Calculated properties

With r2SCAN+rVV10, we obtain for an isolated TiO₂(101) slab of 6 cation layers cleaved from bulk anatase (I41/amd) (2×1 cell, bare, doped with 1 Al for Ti and 1 F for O per 39 Å² cell, dopants in the second cation layer) (remark: not checked against measurements) a shortest interatomic distance between Al and F of 1.88 Å and a change in bond vectors far from the dopant atoms (mean) of 0.01 Å.
With r2SCAN+rVV10, we obtain for a freestanding (100)-oriented ZrO₂ thin film 6 cation layers thick, cut from the ferroelectric orthorhombic Pca2_1 phase (polar axis c, 1×2 cell, bare, doped with 1 Al for Zr and 1 F for O per 51 Å² cell, dopants in the outermost cation layer) (remark: not checked against measurements; the doped film is only metastable) a shortest interatomic distance between Al and F of 3.47 Å and a change in bond vectors far from the dopant atoms (mean) of 0.02 Å.